r²SCAN+rVV10 gives Fm-3m Pt(100) on P42/nmc HfO2(001), fit 2 a shortest distance across of 2.02 Å and an interface dipole of 0.430 eV.
r²SCAN+rVV10 predicts that TbMg(110)/Lu$_2$Si$_2$O$_7$(110) has a shortest distance across of 2.17 Å and an interface dipole of 0.726 eV.
r²SCAN+rVV10 predicts that Ru(10$\bar{1}$0)/AlN(10$\bar{1}$0), fit 2 has a shortest distance across of 2.02 Å and an interface dipole of 0.587 eV.
r²SCAN+rVV10 gives Mo(111)/PbTi$_3$O$_7$(001) a shortest distance across of 2.14 Å and an interface dipole of -0.377 eV.
r²SCAN+rVV10 gives YGa$_2$(0001)/MgO(100) a shortest distance across of 2.48 Å and an interface dipole of 2.74 eV.
r²SCAN+rVV10 gives TiO(001)/AlN(10$\bar{1}$0) a shortest distance across of 1.87 Å and an interface dipole of -0.326 eV.
r²SCAN+rVV10 gives WN(10$\bar{1}$0)/SnF$_4$(001) a shortest distance across of 2.37 Å and an interface dipole of -1.99 eV.
r²SCAN+rVV10 predicts that Au(111)/hexagonal CdSe(0001)A has a shortest distance across of 2.49 Å and an interface dipole of -0.0699 eV.
r²SCAN+rVV10 predicts that Fm-3m TiN(100) on F-43m ZnS(110) has a shortest distance across of 2.64 Å and an interface dipole of -1.19 eV.
r²SCAN+rVV10 predicts that TiAl(101)/SnO$_2$(100), fit 4 has a shortest distance across of 1.84 Å and an interface dipole of -1.54 eV.
r²SCAN+rVV10 predicts that cubic TaN(100)/SrSe(100) has a shortest distance across of 3.03 Å and an interface dipole of 0.677 eV.
r²SCAN+rVV10 gives SrS(100)/SiO$_2$(001) (P4$_1$2$_1$2) a shortest distance across of 2.09 Å.
r²SCAN+rVV10 gives P-3m1 Ag2F(10-10) on I4/mmm SnF4(001) a shortest distance across of 2.34 Å and an interface dipole of -1.93 eV.
r²SCAN+rVV10 predicts that bcc W(100)/BAs(100), fit 3 has a shortest distance across of 2.13 Å and an interface dipole of -0.296 eV.
r²SCAN+rVV10 predicts that Os(10$\bar{1}$0)/SnO(001) has a shortest distance across of 2.53 Å and an interface dipole of 0.847 eV.
r²SCAN+rVV10 gives P-3m1 PtSe2(0001) on Pmc21 AlGaN2(110) [wurtzite (10-10)] a shortest distance across of 2.56 Å and an interface dipole of -0.0347 eV.